| formula | system | method | remark | nuclear quadrupole coupling constant C_Q of ¹⁷O [MHz] | EFG tensor asymmetry |
|---|---|---|---|---|---|
| amorphous In-Ga-O with In:Ga = 1:2 | O atom (bonded to 2 In and 1 Ga; 3.79 Å from the defect) at an O vacancy holding one H (charge +1; as H on metal; the missing O was bonded to 3 Ga; nearest metals Ga at 1.6 Å, Ga at 2.8 Å, Ga at 2.9 Å, In at 3.1 Å and Ga at 3.5 Å) | DFT (r2SCAN) | such values missed their lab check; a learned potential made the glass | 5.66 | 0.07 |
| amorphous Ga-Zn-O with Ga:Zn = 1:1 | O atom (bonded to 1 Ga and 3 Zn; 1.93 Å from the defect) at an O vacancy (charge +2; the missing O was bonded to 1 Ga and 2 Zn; nearest metals Zn at 1.9 Å, Ga at 2.4 Å, Zn at 2.4 Å, Ga at 2.7 Å and Zn at 2.8 Å) | DFT (r2SCAN) | such values missed their lab check; a learned potential made the glass | 2.33 | 0.43 |